Computed values

Au2HfSSe2 [C2/m]
functional: rSCAN
formation energy per atom: -0.70 eV atom⁻¹

Pd5SnPb [P4/mmm]
functional: SCAN
remark: doubtful: it includes the strain energy of another functional's geometry
formation energy per atom: -0.37 eV atom⁻¹

cubic TaRhCu4 [F-43m]
functional: PBEsol
formation energy per atom: -0.13 eV atom⁻¹

monoclinic FePt2Ni4 [C2/m]
functional: HSE06
remark: doubtful: it includes the strain energy of another functional's geometry
formation energy per atom: -0.24 eV atom⁻¹